Calculated properties

amorphous Ga-Zn mixed oxide with a molar Ga-to-Zn ratio of 1:2, Zn atom (neighbours O at 1.93, 1.95, 1.97 and 2.06 Å; nearest metal Zn at 2.98 Å; 2.24 Å from the defect) at an O vacancy (charge +2; the missing O was bonded to 1 Ga and 3 Zn; nearest metals Ga at 1.8 Å, Zn at 2.2 Å, Zn at 2.3 Å, Zn at 2.3 Å and Zn at 3.1 Å) | HSE06 ΔSCF on r²SCAN geometries (remark: not checked against measurements; a learned potential made the glass; without the cell's charged background, about 0.2 eV higher per unit of positive charge) | ΔBE(Zn 2p) relative to the Zn mean in the defect-free film 0.55 eV
amorphous Ga-Zn mixed oxide with a molar Ga-to-Zn ratio of 1:1, Zn atom (with a share of the trapped electrons; neighbours O at 1.95, 1.98 and 2.03 Å; nearest metal Zn at 2.48 Å; 2.08 Å from the defect) at an O vacancy (charge 0; the missing O was bonded to 1 Ga and 3 Zn; nearest metals Zn at 1.4 Å, Zn at 1.8 Å, Zn at 2.1 Å, Ga at 2.2 Å and Ga at 3.5 Å) | LAK ΔSCF on r²SCAN geometries (remark: not checked against measurements; a learned potential made the glass) | ΔBE(Zn 2p) relative to the Zn mean in the defect-free film -0.10 eV
amorphous Ga-Zn mixed oxide with a molar Ga-to-Zn ratio of 2:1, Zn atom (neighbours O at 1.87, 1.91, 1.94 and 2.14 Å; nearest metal Ga at 2.76 Å), quenched structure 4, no defects | r²SCAN ΔSCF (remark: not checked against measurements; a learned potential made the glass) | ΔBE(Zn 2p) relative to the Zn mean in the defect-free film 0.25 eV
amorphous In-Zn oxide (In:Zn = 1:1), Zn atom (with a share of the trapped electrons; neighbours O at 1.94 and 1.99 Å; H at 1.88 Å; nearest metal Zn at 2.76 Å; 1.88 Å from the defect) at an O vacancy holding one H (charge -1; as H on metal; the missing O was bonded to 1 In and 2 Zn; nearest metals Zn at 1.8 Å, In at 2.4 Å, Zn at 2.4 Å, In at 3.4 Å and Zn at 3.7 Å) | LAK ΔSCF on r²SCAN geometries (remark: not checked against measurements; a learned potential made the glass; it may ionize in a larger cell; metals trap two of the electrons, and in HSE06 such forms are almost never as stable as charge +1; without the cell's charged background, about 0.2 eV higher per unit of positive charge) | ΔBE(Zn 2p) relative to the Zn mean in the defect-free film -0.40 eV
amorphous Ga-Zn oxide (Ga:Zn = 1:5), Zn atom (with a share of the trapped electrons; neighbours O at 2.05, 2.08, 2.18 and 2.42 Å; nearest metal Zn at 2.65 Å; 1.62 Å from the defect) at an O vacancy with one H 2.4 Å away (charge -1; as H on metal; the missing O was bonded to 4 Zn; the metals nearest to the vacant site are Zn at 1.6 Å, Zn at 1.6 Å, Zn at 1.8 Å, Zn at 2.3 Å and Zn at 3.2 Å) | HSE06 ΔSCF on r²SCAN geometries (remark: not checked against measurements; a learned potential made the glass; the structure isn't a minimum in HSE06; it may ionize in a larger cell; metals trap two of the electrons, and in HSE06 such forms are almost never as stable as charge +1; without the cell's charged background, about 0.2 eV higher per unit of positive charge) | ΔBE(Zn 2p) relative to the Zn mean in the defect-free film -0.25 eV
amorphous In-Zn mixed oxide with a molar In-to-Zn ratio of 1:3, Zn atom (neighbours O at 1.86, 1.87 and 1.94 Å; nearest metal Zn at 3.03 Å; 2.13 Å from the defect) at an O vacancy (charge +2; the missing O was bonded to 1 In and 3 Zn; nearest metals Zn at 2.1 Å, Zn at 2.1 Å, In at 2.5 Å, Zn at 2.8 Å and In at 3.3 Å) | LAK ΔSCF on r²SCAN geometries (remark: not checked against measurements; a learned potential made the glass; without the cell's charged background, about 0.2 eV higher per unit of positive charge) | ΔBE(Zn 2p) relative to the Zn mean in the defect-free film 0.80 eV
amorphous In-Ga-Zn oxide (In:Ga:Zn = 5:1:6), nearest metal to an H on metal at interstitial H (charge -1) | HSE06 ΔSCF on r²SCAN geometries (remark: not checked against measurements; a learned potential made the glass; without the cell's charged background, about 0.2 eV higher per unit of positive charge; some sites include a lasting rearrangement of the glass; most sites probably have a lower form) | Zn 2p core-level binding energy shift relative to the Zn average in the defect-free film, averaged over the 14 sites bonded to 3 O and 1 H 0.11 eV | Zn 2p core-level binding energy shift relative to the Zn average in the defect-free film, averaged over the 4 sites bonded to 4 O and 1 H 0.03 eV
cubic zinc selenide, Cl–H complex (Cl<sub>Se</sub>–H<sub>i</sub>), charge 0, atom: Zn with 1 H at 1.69 Å, 3 Se at 2.44 to 2.63 Å and 1 Cl at 2.94 Å, 1.7 Å from the defect | HSE06 ΔSCF on r²SCAN geometries (remark: such values missed their lab check, which had only other elements) | E<sub>B</sub>(Zn 2p) − E<sub>B</sub>(Zn 2p, perfect crystal) -0.05 eV
amorphous Ga-Zn mixed oxide with a molar Ga-to-Zn ratio of 5:1, Zn atom (with a share of the trapped electrons; neighbours O at 1.93, 2.00 and 2.12 Å; nearest metal Ga at 2.58 Å; 1.67 Å from the defect) at an O vacancy with one H 2.4 Å away (charge -1; as H on metal; the missing O was bonded to 2 Ga and 1 Zn; the metals nearest to the vacant site are Ga at 1.5 Å, Zn at 1.7 Å, Ga at 2.1 Å, Ga at 2.6 Å and Ga at 2.9 Å) | LAK ΔSCF on r²SCAN geometries (remark: not checked against measurements; a learned potential made the glass; metals trap two of the electrons; without the cell's charged background, about 0.2 eV higher per unit of positive charge) | ΔBE(Zn 2p) relative to the Zn mean in the defect-free film -0.52 eV
amorphous indium gallium zinc oxide with an atomic ratio of In:Ga:Zn = 1:4:1, nearest metal to an H on metal at an O vacancy holding one H (charge -1; with two electrons trapped on metals) | HSE06 ΔSCF on r²SCAN geometries (remark: not checked against measurements; a learned potential made the glass; without the cell's charged background, about 0.2 eV higher per unit of positive charge; some sites may ionize in a larger cell; some sites include a lasting rearrangement of the glass; most sites are probably less stable than at charge +1) | lowest Zn 2p binding energy shift among 6 Zn sites with respect to the Zn average in the defect-free film -0.68 eV | shift in Zn 2p core-electron binding energy (ΔCEBE) from the Zn average of the film without defects, maximum of 6 zinc sites 0.49 eV | Zn 2p core-level binding energy shift relative to the Zn average in the defect-free film, averaged over the 3 sites bonded to 3 O and 1 H 0.08 eV | Zn 2p core-level binding energy shift relative to the Zn average in the defect-free film, averaged over the 3 sites bonded to 4 O and 1 H -0.11 eV
amorphous indium gallium zinc oxide with an atomic ratio of In:Ga:Zn = 2:3:1, nearest metal to an H on metal at an O vacancy holding one H (charge -1; with two electrons trapped on metals) | HSE06 ΔSCF on r²SCAN geometries (remark: not checked against measurements; a learned potential made the glass; without the cell's charged background, about 0.2 eV higher per unit of positive charge; some sites may ionize in a larger cell; some sites include a lasting rearrangement of the glass; most sites are probably less stable than at charge +1) | Zn 2p binding energy minus its mean value in the defect-free film (averaged over 4 Zn sites) -0.07 eV | lowest Zn 2p binding energy shift among 4 Zn sites with respect to the Zn average in the defect-free film -0.53 eV | shift in Zn 2p core-electron binding energy (ΔCEBE) from the Zn average of the film without defects, maximum of 4 zinc sites 0.27 eV
a-HfO<sub>2</sub> on a-InGaZn<sub>4</sub>O<sub>7</sub>, Zn atom (bonded to 3 O at 1.94 to 2.10 Å and 1 Zn at 2.61 Å; 1.7 Å from the defect's centre; 2.6 Å into the amorphous InGaZn4O7 from the interface) at an O vacancy (charge 0; 2.7 Å into the amorphous InGaZn4O7 from the interface) in a stack | r²SCAN ΔSCF on HSE06 geometries (remark: atoms' shifts narrowly missed their lab check; one small model of the interface) | E<sub>B</sub>(Zn 2p, with defect) − E<sub>B</sub>(Zn 2p, same atom without defect) 0.13 eV